According to transition-state theory with Eckart tunneling on CCSD(T)//ωB97X-D3(BJ), the gas-phase formation of Mo(SiH3)F4 and HF from MoF5 and SiH4 by silylation (remark: not checked against measurements; its basis overbinds saddles with such heavy atoms, so the barrier is probably too low) has a decadic logarithm of the reaction rate constant in cm³ per molecule per second at 100 °C in the high-pressure limit of -32.7, a decadic logarithm of the reaction rate constant in cm³ per molecule per second at 200 °C in the high-pressure limit of -28.6, a decadic logarithm of the reaction rate constant in cm³ per molecule per second at 300 °C in the high-pressure limit of -25.8 and a decadic logarithm of the reaction rate constant in cm³ per molecule per second at 400 °C in the high-pressure limit of -23.9. According to DD-PBE0 on HSE06 geometries, a vacancy of O in α-quartz SiO2 [P3221] (charge -1, spin 1/2, about C1 symmetry, nucleus: Si with 3 O at 1.67 to 1.70 Å and 1 Si at 2.43 Å, with the most spin) (remark: a lower, rearranged state exists; the isotropic part lacks core polarization) has an isotropic hyperfine interaction with the ²⁹Si nucleus of -675 MHz and an A_dip(²⁹Si) (A∥ = A_iso + 2A_dip) of -33.0 MHz.